| formula | space group | case | functional | ZT_max (p-type, T = 600 K, κph scaled from 300 K) |
|---|---|---|---|---|
| BaCeAs2 | Fd-3m, cubic | temperature: 600, bands: hse06, carriers: holes, doping: 19 | derived from AMSET without the carriers' screening of phonons (r2SCAN's bands fitted to HSE06's, with spin-orbit coupling), and from the phonons' Boltzmann equation (r2SCAN+rVV10) | 0.36 |
| ordered GeTe0.75S0.25 | R-3m, rhombohedral | temperature: 300 | derived from AMSET without the carriers' screening of phonons (r2SCAN's bands fitted to HSE06's, with spin-orbit coupling), and from the phonons' Boltzmann equation (r2SCAN+rVV10) | 0.83 |
| Hg2Ni3O8 | C2/m, monoclinic | temperature: 600, bands: hse06, carriers: holes, doping: 19 | derived from AMSET without the carriers' screening of phonons (r2SCAN's bands fitted to HSE06's, with spin-orbit coupling), and from the phonons' Boltzmann equation (r2SCAN+U+rVV10) | 0.14 |
| ordered Hg0.125Cd0.875Te | F-43m, cubic | - | derived from AMSET without the carriers' screening of phonons (r2SCAN's bands fitted to HSE06's, with spin-orbit coupling), and from the phonons' Boltzmann equation (r2SCAN+rVV10) | 0.59 |
| CdAlBiTe | R3m, rhombohedral | temperature: 300 | derived from AMSET without the carriers' screening of phonons (r2SCAN's bands fitted to HSE06's, with spin-orbit coupling), and from the phonons' Boltzmann equation (r2SCAN+rVV10) | 0.2 |
| CuAuWTe4 | P-42c, tetragonal | temperature: 300 | derived from AMSET without the carriers' screening of phonons (r2SCAN's bands fitted to HSE06's, with spin-orbit coupling), and from the phonons' Boltzmann equation (r2SCAN) | 0.87 |
| ordered CdSe1.5S0.5 | P21, monoclinic | temperature: 300 | derived from AMSET without the carriers' screening of phonons (r2SCAN's bands fitted to HSE06's, with spin-orbit coupling), and from the phonons' Boltzmann equation (r2SCAN+rVV10) | 0.8 |